Sc2CoCuSn2 in P3m1 / DFT-r2SCAN / field gradient Vzz (Co) 6.23 ×10²¹ V/m² / field gradient's asymmetry (Co) 0.06 / quadrupole coupling size (Co) 63.3 MHz / highest NQR line (Co) 13.6 MHz / field gradient Vzz (Cu) -0.37 ×10²¹ V/m² / field gradient's asymmetry (Cu) 0.15
Sc5W2C7 in Cmmm / DFT-r2SCAN (remark: metallic, and in good metals electrons carry most of the heat) / bulk over shear modulus 1.66 / longitudinal sound speed 7.20 km/s / transverse sound speed 4.16 km/s / mean sound speed 4.62 km/s / Debye temperature 592 K / minimum lattice thermal conductivity 1.6 W/(m K)